Q: What does DFT-r2SCAN give for Zn3CaS2Se2 (Amm2)?
A: The density ρ is 4.189 g cm⁻³, the average nearest-neighbor distance ⟨dNN⟩ is 2.403 Å, the a-axis length is 3.957 Å, the unit-cell edge length b is 9.055 Å, the c-axis lattice parameter is 10.14 Å and the average of the 4 shortest interatomic distances from the Ca site is 2.753 Å.

Q: What does DFT-PBEsol give for ZnCoRuHf (F-43m)?
A: The density ρ is 11.96 g cm⁻³, the average nearest-neighbor distance ⟨dNN⟩ is 2.631 Å, the a-axis length is 6.076 Å and the average of the 8 shortest interatomic distances from the Zn site is 2.631 Å.